Computed values

The band of the O-H stretch of OH bonded to Zr (one mode per cell) at the reacting site after the step Zr-O-H* + Hf(NMe2)4 → Zr-O-Hf(NMe2)3* + HNMe2 (earlier: ZrCl4 binds at O-H and loses Cl as HCl, then H2O replaces the grafted group's Cl with OH, releasing HCl (three times)) on α-cristobalite SiO2(101) surface with 4.9 single silanol groups per nm² (simulation cell of 1.6 nm²) was studied in rev-vdW-DF2 (remark: not checked against measurements; the product may have lower forms), where its infrared band strength per cell for out-of-plane polarisation equals 13 km/mol.